Calculated properties

At the r2SCAN level, RuO2 (Pbcn) shows a largest atomic moment of 0.78 μB, a magnetisation of 0.00 T, a size of the spin polarisation at Fermi level of 0.00 % and a lead of parallel spins over the best other order of -65.1 meV per magnetic atom. According to r2SCAN, YV5Co3 (P-3m1) (remark: the magnetic order is undecided) has a largest atomic moment of 2.02 μB, a magnetisation of 0.26 T and a size of the spin polarisation at Fermi level of 14 %.